According to r2SCAN+rVV10, LiTl$_2$Br$_3$ (#62) has a nearest neighbours (Li–Br) of 2.51 Å and a nearest neighbours (Tl–Br) of 3.21 Å.
At the r2SCAN+rVV10 level, PbRuF$_7$ (#2) shows a calculated least direct gap of 1.98 eV and a calculated band gap with spin-orbit coupling of 1.89 eV.
At the r2SCAN+rVV10 shifted to the HSE06 gap level, RbLaCdCl6 (P-31c) shows a refractive index at 589 nm (across c) of 1.71 and a refractive index at 589 nm (along c) of 1.68.
At the r2SCAN+U+rVV10 level, NaCaMnBr5 (C2/c) shows a hole mass (along [101]) of 1.6 m_e, a hole mass (at 8° from [10−1]) of 16 m_e and a hole mass (along b) of 17 m_e.
At the r2SCAN level, YZrAg$_4$ (#123) shows a plasma frequency of 3.08 eV, a rms Fermi velocity of 4.89 ×10⁵ m/s, a resistivity times mean free path of 26.8 ×10⁻¹⁶ Ω m², a lowest plasma frequency of 1.79 eV, a highest plasma frequency of 3.56 eV and a resistivity times mean free path along best axis of 20.6 ×10⁻¹⁶ Ω m².
According to r2SCAN+rVV10 shifted to the HSE06 gap, C$_8$H$_{14}$N$_6$S$_2$Zn (#2) has a calculated onset above band gap of 0.16 eV, an onset of direct absorption at 10 per μm of 2.66 eV, a direct absorption at 589 nm of 0.00 per μm and an efficiency of an ideal solar cell 0.5 μm thick by direct absorption of 8.5 %.
At the r2SCAN+rVV10 level, AuSnTe4 (P2/m) shows a colour CIELAB (L*) of 69, a colour CIELAB (a*) of 3, a colour CIELAB (b*) of 3 and a colour CIELAB (C*) of 4.
According to HSE06, Rb3AcU2O9 (P-3m1) has a calculated least direct gap of 3.72 eV, a calculated band gap with spin-orbit coupling of 2.99 eV and a calculated least direct gap with spin-orbit coupling of 3.00 eV.